Q: What does HSE06-D3(BJ)//r2SCAN+rVV10 with a CCSD(T) cluster correction give for the etch step (*Ge)GeH2F → *GeF + GeH2(g) (GeH2 leaving) on Ge(111) with a monolayer of H (one on each outermost Ge atom) (1.25 nm² cell) (remark: r2SCAN+rVV10 missed its lab check on barriers; the products lie above the transition state; the saddle covers only part of the step)?
A: The reaction barrier height is 1.77 eV and the overall activation energy (maximum energy rise from any state to any later state, desorption included) is 2.35 eV.

Q: What does HSE06-D3(BJ)//r2SCAN+rVV10 give for the reaction O-H* + GeF4 → O-GeF3* + HF (first ligand exchange) on (101)-oriented alpha-cristobalite SiO2 with a silanol number of 4.9 OH/nm2 (all single silanols) (1.63 nm² cell) (remark: r2SCAN+rVV10 missed its lab check on barriers; the saddle covers only part of the step)?
A: The intrinsic activation energy (adsorbed state to transition state) is 0.52 eV, the transition-state energy relative to the separated reactants is -0.01 eV and the overall activation energy (maximum energy increase from any state to any later state, including desorption) is 0.52 eV.

Task: estimate the r2SCAN+rVV10 result for the reaction O-H* + O-ZnEt* → (O)2Zn* + C2H6 (later ligand exchange; following O-H* + ZnEt2 → O-ZnEt* + C2H6; the grafted Zn is bonded to two O and one OH of the surface) on monoclinic HfO2(001) hydroxylated to 7.6 bridging OH/nm² (1.06 nm² cell) (remark: this method missed its lab check on barriers).
Answer: activation energy E_a 1.71 eV

Task: estimate the r2SCAN+rVV10 result for the etch step (*N)3Si(OH) + H2O(g) + H2O(g) → (*N)2Si(OH)2 + *NH + H2O(g) (H2O breaking the Si-N back bond, with a second H2O as the proton's relay) on (10-10) surface of β-Si3N4 terminated by NH2 (4.5 nm⁻²) and NH (4.5 nm⁻²) (1.32 nm² cell) (remark: this method missed its lab check on barriers).
Answer: barrier height ΔE‡ above the adsorbed pre-reaction complex 2.62 eV, transition-state energy relative to the separated reactants 1.31 eV and ΔE‡_rev (adsorbed products → TS) 1.46 eV